First-principles data

HSE06@PBE gives ordered PbS0.5Se0.5(11-20) (R-3m) (8.6 Å thick film) an electron affinity of 3.23 eV.
PBE+D3(BJ) predicts that a free-standing 2D crystal of 1T-HfS2 (P-3m1) (1 monolayer) has an electron affinity of 5.14 eV.